PBE+D3(BJ) predicts that S3 Se2 Sn4 Te3 [Pm] (-3.6% uniaxial deformation along [010], cell otherwise fixed) has a mean nearest-neighbour distance of 2.718 Å, a shortest Te–neighbor distance in the first coordination shell of 2.893 Å and a first-shell Te bond distance (max.) of 2.951 Å.
GLLB-SC gives Cl1 Cs1 I1 K1 [P4/mmm] a CBM effective mass of 0.45 m₀.
DFT-LDA gives In3AlO6 [R3] (+1.6% biaxial strain in the (0001) plane, other dimensions held) a calculated E_g of 1.17 eV.
GW (G0W0@PBE) predicts that wurtzite beryllia (+3% uniaxial deformation along [11-20], cell otherwise fixed) has a calculated minimum vertical band gap of 9.972 eV. As measured, unstrained BeO (P63mc) has a band gap of 10.6 eV.
HSE06@PBE gives Al1 Ga1 N2 [P3m1] (-3% (0001) biaxial strain) a calculated E_g of 3.96 eV.
PBE+U gives Cs3NiFeO4 [Cmcm] a calculated E_CBM − E_VBM over the mesh k-points only (may exceed the true E_g, taken as 0 if below 0.1 eV) of 1.56 eV.
MACE-MPA-0 (machine-learned potential) predicts that SnSiO4 [P21] (+0.75% uniaxial strain along [001]) has a volume of 18.8 Å^3/atom.
DFT-LDA gives Cd1 H2 O2 [P-3m1] (uniaxial strain ε = -1% along [0001]) a calculated minimum vertical band gap of 1.861 eV.